When Al1 Fe1 O6 Sr2 (space group Fm-3m) is calculated with PBEsol+SOC (remark: not the ground state; doubtful: it includes the strain energy of another functional's geometry), the energy of mixing from SrFeO3 and SrAlO3 in the Pm-3m structure is -42.56 meV/atom.